DFT results

At the PBE+U level, Mg₄MnO₅ [No. 166] (-0.8% uniaxial strain along [0001]) shows a largest atomic spin magnetic moment of 4.526 μ_B.